Task: estimate the PBEsol result for the band of the bend of OH bonded to Si (the higher in wavenumber of 2 such; one mode per cell) at the reacting site after the step O-H* + SiMe3(OMe) → O-SiMe2(OMe)* + CH4 on α-cristobalite SiO2(101) with 4.9 single silanols per nm² (1.6 nm² cell) (remark: not checked against measurements; the product may have lower forms).
Answer: out-of-plane IR intensity per cell 4.8 km/mol